DFT results

Stillinger-Weber (force field) gives Hg2Zn2SSe3 (R3m) a lowest ω_opt(Γ) (< 0 if imaginary) of 36.69 1/cm.
PET-OMat-S (machine-learned potential) gives B1 Pt3 Sr1 (P4mm, No. 99) a Hill-averaged shear modulus GH of 46.78 GPa, an aggregate Young's modulus Y (VRH) of 126.7 GPa, a c11 of 196.6 GPa, a c12 of 128.3 GPa, a c13 of 112.1 GPa and a c33 of 203.1 GPa.
vdW-DF-cx predicts that Co1 Ge1 La1 (P4/nmm, No. 129) (nonmagnetic calculation) has a N(E) within ~0.4 eV of EF of 0.881 states/eV per atom.
GGA-PBEsol predicts that Se3 Ta2 (P2₁/m, No. 11) ((100) biaxial strain, ε = +0.75%) has a mean atomic volume of 19.5 Å³/atom.